First-principles data

[rev-vdW-DF2] NbTe3(100) surface (P21/m) (remark: perhaps lowered by a distortion): γ_surf = 0.15 J/m2
[HSE06] TlZrF5 (P21/c): calculated lowest direct bandgap = 6.00 eV, calculated band gap including spin-orbit coupling = 5.68 eV
[r²SCAN+rVV10] NbSeBr3 (P2/c): net magnetization = 0.00 μB/atom
[r2SCAN] CaBN (Cmcm): enthalpy of formation = -1.03 eV per atom
[r2SCAN] TiIrBe2 (Fm-3m): density ρ = 9.47 g/cm³, energy above the convex hull of competing phases = 135 meV/atom, energy of cohesion = 5.45 eV per atom, DOS(EF) = 0.30 per eV per atom
[r²SCAN+U] Ag4Mn3O8(01-12) surface (R32): valence band maximum below the vacuum level = 6.23 eV
[r2SCAN] Ca4Al2Si2O11 (C2), neutral oxygen-site vacancy, in the oxygen-rich limit: formation energy = 5.74 eV
[r²SCAN+rVV10] SnGeSe2 (R3m): G = 22 GPa, Young's modulus of elasticity = 55 GPa
[r2SCAN] famatinite-type Cu3AsSe4: net magnetization = 0.00 μB/atom
[HSE06] Li3InO3 (P-31c): calculated lowest direct bandgap = 4.77 eV, calculated band gap including spin-orbit coupling = 4.74 eV
[r2SCAN] Bi2TeS2 (R3m), neutral sulfur-site vacancy: vacancy-induced Δμ_tot = 0.00 Bohr magnetons
[HSE06+D3] CdAlAsSe (Pca21): calculated lowest direct bandgap = 2.26 eV, calculated band gap including spin-orbit coupling = 2.16 eV, density ρ = 4.97 g/cm³, energy above the convex hull of competing phases = 1 meV/atom
[r2SCAN] FeCo4Ga (C2/m), dilute limit of Ti doping: enthalpy of dissolution per Ti atom = -0.98 eV, solution energy of Ti referenced to its chemical potential at saturation = 0.54 eV, lattice volume change per dissolved titanium atom = 2.3 Å³
[r²SCAN+rVV10] GeSb4Te4 (P-3m1): bulk modulus B0 = 37 GPa
[r2SCAN] Pb2SbI(10-14) surface (R-3m): γ_surf = 0.23 J/m2
[PBEsol] tau-boride Hf2Ni21B6(110) surface, treated as non-magnetic: γ_surf = 2.78 J/m2
[r2SCAN] GdInO3 (P63cm), interstitial Na (remark: may include the filling of a band): Na–host binding energy for a single guest atom = -1.39 eV, insertion voltage V_ins (one Na atom added) = -1.39 V
[r²SCAN+rVV10] filled skutterudite BaPt4Ge12: net magnetization = 0.00 μB/atom
[HSE06] rock-salt magnesium sulphide: enthalpy of formation = -1.59 eV per atom [lab value: formation enthalpy = -346 kJ/mol, or -1.793 eV/atom (298.15 K)]
[r²SCAN+U] Cu3SiO4 (I-42m): net magnetization = 0.00 μB/atom
[the RPA on formation and cohesion (on r²SCAN's orbitals)] ZrTi2O (Cmmm): E_coh (RPA) = 5.90 eV per atom
[r²SCAN+rVV10] CuAlSnS4(001) surface (P4122) (remark: may be polar): γ_surf = 0.74 J/m2
[r2SCAN] Sc6CoNi2 (Immm): average volume per atom = 18.7 Å3/atom
[the study of adsorption in HSE06+D4 (starting from r²SCAN's structures)] mercury(II) tungstate (HgWO4) (C2/c), (110) slab: HSE06-D4 adsorption energy of OH = 2.15 eV